First-principles data

SnS2 (0001)/SrSb2O6 (11-20) junction by r²SCAN+rVV10 with HSE06 band edges => valence-band edge of the film above that of the substrate 1.56 eV, conduction-band edge of the film above that of the substrate -1.01 eV
1L-Sb2Te3 supported on Ti3C2Cl2 by r²SCAN+rVV10 => unrelaxed work of separation W_sep 0.232 J m⁻², sheet-to-surface distance 3.54 Å, WF of the contact 4.53 eV, change in vacuum level upon adsorption of the 2D material 0.0502 eV
Co2Si (001)/MoO3 (100) interface by r²SCAN+rVV10 with HSE06 band edges (remark: this method failed a lab check: a barrier's change between two metals on one substrate) => φBn 0.233 eV, φBp 2.97 eV
Co2Rh2Be3Si [P-4m2], partner: Cu(001) by r²SCAN => work of adhesion at the interface with Cu(001) calculated with the r2SCAN functional 3.22 J m⁻²
In (110)/monoclinic HfO2 (11-1) interface, lattice match 2 by r²SCAN+rVV10 with HSE06 band edges (remark: this method failed a lab check: a barrier's change between two metals on one substrate) => φBn 1.79 eV, φBp 3.88 eV
MgTiO3 (0001) covered by BaF2 (111) by r²SCAN+rVV10 => work per unit area to separate the interface into two free surfaces 0.794 J m⁻², shortest film–substrate distance 1.95 Å, dipole-induced potential shift at the interface 0.0144 eV
MgO (100)/SrHfO3 (010) junction by r²SCAN+rVV10 with HSE06 band edges => valence-band edge of the film above that of the substrate 0.174 eV, conduction-band edge of the film above that of the substrate 1.12 eV
Si3Ge (110) [diamond structure (100)]/cubic PbTiO3 (100) junction by r²SCAN+rVV10 with HSE06 band edges => valence-band edge of the film above that of the substrate 2.08 eV, conduction-band edge of the film above that of the substrate 0.199 eV